Calculated properties

- MgPb<sub>3</sub>Se<sub>2</sub>Te<sub>2</sub> (space group R3m), neutral vacancy on the Pb sublattice (site 2 of 3), 32-atom cell, μ<sub>i</sub> = μ<sub>i</sub>(pure element): DFT (LDA) (remark: doubtful: it includes the strain energy of another functional's geometry) formation energy 2.43 eV
- Ge<sub>3</sub>Si<sub>2</sub>Sn<sub>2</sub> (space group P1), neutral vacancy on the Si sublattice (site 3 of 4), 42-atom cell, μ<sub>i</sub> = μ<sub>i</sub>(pure element): DFT-PBEsol (remark: doubtful) formation energy 2.24 eV
- Hf<sub>2</sub>NbSi<sub>8</sub>Ti (space group C222), neutral antisite Hf on the Si sublattice (next to 3 Hf, 1 Nb, 9 Si and 1 Ti), 36-atom cell, μ<sub>i</sub> = μ<sub>i</sub>(pure element): rev-vdW-DF2 (remark: doubtful: it includes the strain energy of another functional's geometry) formation energy 1.29 eV
- Cd4HgSSe4 (space group Imm2), neutral Se interstitial, 30-atom cell, from the pure elements: PET-OMat-S (machine-learned potential) formation energy 1.34 eV
- Ag<sub>2</sub>CdS<sub>2</sub>Se<sub>2</sub>Sn (space group C2), neutral Sn interstitial, 32-atom cell, μ<sub>i</sub> = μ<sub>i</sub>(pure element): vdW-DF-cx (remark: doubtful: it includes the strain energy of another functional's geometry) formation energy 0.58 eV
- HgZn3S3Te (space group Cm), neutral S vacancy (site 3 of 3), 32-atom cell, from the pure elements: DFT-PBEsol formation energy 3.16 eV
- AlNiTa<sub>4</sub> (space group P4/mcc), neutral interstitial He atom, 24-atom cell, μ<sub>i</sub> = μ<sub>i</sub>(pure element): DFT-HSE06 (remark: doubtful: it includes the strain energy of another functional's geometry) formation energy 3.64 eV
- Ru<sub>3</sub>V<sub>2</sub> (space group I4/mmm), neutral vacancy on the vanadium sublattice, 25-atom simulation cell, V-rich chemical potentials: MS0 (remark: doubtful: it includes the strain energy of another functional's geometry) formation energy 2.52 eV
- As<sub>2</sub>Fr<sub>2</sub>Ge (space group C2/c), neutral antisite Ge on the As sublattice, 30-atom cell, μ<sub>i</sub> = μ<sub>i</sub>(pure element): DFT-PBEsol formation energy 1.12 eV
- AsGa<sub>6</sub>InSb<sub>6</sub> (space group P1), neutral vacancy on the Ga sublattice (site 3 of 6), 42-atom cell, μ<sub>i</sub> = μ<sub>i</sub>(pure element): DFT-r2SCAN formation energy 2.59 eV
- AgHfPt<sub>6</sub> (space group P4/mmm), neutral antisite Ag on the Pt sublattice (next to 2 Ag, 2 Hf and 8 Pt), 32-atom cell, μ<sub>i</sub> = μ<sub>i</sub>(pure element): DFT-HSE06 (remark: doubtful: it includes the strain energy of another functional's geometry) formation energy 0.58 eV
- B2 CaPd, neutral interstitial H atom, 32-atom simulation cell, Ca-rich chemical potentials: DFT-HSE06 (remark: doubtful: it includes the strain energy of another functional's geometry) formation energy -0.46 eV
- Ge<sub>2</sub>PdRuSr (space group I-4m2), neutral vacancy on the Ru sublattice, 25-atom cell, μ<sub>i</sub> = μ<sub>i</sub>(pure element): r²SCAN-L (remark: doubtful: it includes the strain energy of another functional's geometry) formation energy 0.94 eV
- AlLa<sub>2</sub>Si<sub>2</sub> (space group P4/mbm), neutral vacancy on the Al sublattice, 30-atom cell, μ<sub>i</sub> = μ<sub>i</sub>(pure element): BEEF-vdW (remark: doubtful: it includes the strain energy of another functional's geometry) formation energy 1.33 eV
- Y8PSe4S3 (space group R-3m), neutral Se vacancy (site 2 of 2), 32-atom cell, from the pure elements: DFT-r2SCAN formation energy 4.29 eV
- PbCd5S6 (space group Pm), neutral Cd vacancy (site 3 of 5), 24-atom cell, from the pure elements: DFT-PBEsol formation energy 3.10 eV
- S<sub>6</sub>TeZn<sub>7</sub> (space group R3m), neutral antisite Te on the Zn sublattice (site 2 of 7), 42-atom cell, μ<sub>i</sub> = μ<sub>i</sub>(pure element): PET-OMat-S+D3(BJ) (machine-learned potential) formation energy 3.71 eV
- CaGa<sub>2</sub>PdPt (space group I-4m2), neutral vacancy on the Ca sublattice, 25-atom cell, μ<sub>i</sub> = μ<sub>i</sub>(pure element): DFT-PBEsol formation energy 3.05 eV
- Heusler AlCo<sub>2</sub>Nb, neutral vacancy on the Nb sublattice, 32-atom cell, μ<sub>i</sub> = μ<sub>i</sub>(pure element): PET-OMat-S (machine-learned potential) formation energy 2.46 eV
- Ag3CuCo2Sn2 (space group R-3m), neutral Cu-on-Co antisite, 32-atom cell, from the pure elements: DFT-PBEsol formation energy -0.29 eV
- B<sub>2</sub>La<sub>4</sub>N<sub>5</sub> (space group C2/m), neutral vacancy on the B sublattice, 33-atom cell, μ<sub>i</sub> = μ<sub>i</sub>(pure element): optB88-vdW (remark: doubtful: it includes the strain energy of another functional's geometry) formation energy 3.37 eV
- americium(III) oxychloride (space group P4/nmm), neutral vacancy on the O sublattice, 24-atom cell, μ<sub>i</sub> = μ<sub>i</sub>(pure element): DFT-r2SCAN formation energy 4.13 eV
- As<sub>4</sub>AuLa<sub>2</sub>Pd<sub>3</sub> (space group P-4m2), neutral vacancy on the Pd sublattice (5-fold site), 30-atom cell, μ<sub>i</sub> = μ<sub>i</sub>(pure element): DFT-r2SCAN formation energy 1.27 eV
- Ca<sub>2</sub>Cu<sub>4</sub>GaSi<sub>3</sub> (space group P-4m2), neutral vacancy on the Cu sublattice (site 3 of 3), 30-atom cell, μ<sub>i</sub> = μ<sub>i</sub>(pure element): DFT-PBEsol (remark: doubtful) formation energy 0.99 eV
- HfSSe<sub>3</sub>Sn, neutral antisite S on the Sn sublattice in a sheet, 24-atom cell, μ<sub>i</sub> = μ<sub>i</sub>(pure element): DFT-HSE06 formation energy 2.55 eV
- CGe<sub>3</sub>Si<sub>2</sub> (space group P3m1), neutral antisite Ge on the C sublattice, 54-atom cell, μ<sub>i</sub> = μ<sub>i</sub>(pure element): BEEF-vdW (remark: doubtful: it includes the strain energy of another functional's geometry) formation energy -1.73 eV
- BiMgPt<sub>6</sub> (space group P4/mmm), neutral antisite Bi on the Pt sublattice (next to 4 Bi and 8 Pt), 32-atom cell, μ<sub>i</sub> = μ<sub>i</sub>(pure element): PET-OMat-S (machine-learned potential) formation energy 1.95 eV
- MgTiPd (space group P4/nmm), neutral Ti vacancy, 54-atom cell, from the pure elements: SevenNet-l3i5 (machine-learned potential) (remark: doubtful: it relaxed to a cell whose proportions differ from the given one's by over 8%) formation energy 1.89 eV
- MoS<sub>8</sub>Ta<sub>2</sub>V (space group Pmm2), neutral interstitial H atom, 24-atom cell, μ<sub>i</sub> = μ<sub>i</sub>(pure element): HSE06+D3(BJ) (remark: doubtful: it includes the strain energy of another functional's geometry) formation energy -0.04 eV
- ordered In<sub>0.625</sub>Al<sub>0.375</sub>P<sub>0.875</sub>Sb<sub>0.125</sub> (space group Pm), neutral antisite Al on the In sublattice (site 2 of 5), 32-atom cell, μ<sub>i</sub> = μ<sub>i</sub>(pure element): WC (remark: doubtful: it includes the strain energy of another functional's geometry) formation energy -0.80 eV
- AuBiCa (space group Cmc2<sub>1</sub>), neutral vacancy on the Ca sublattice, 24-atom cell, μ<sub>i</sub> = μ<sub>i</sub>(pure element): DFT-r2SCAN formation energy 2.46 eV
- Mg<sub>14</sub>NiSn (space group Amm2), neutral vacancy on the Mg sublattice (site 1 of 7), 32-atom cell, μ<sub>i</sub> = μ<sub>i</sub>(pure element): DFT-PBEsol formation energy 0.81 eV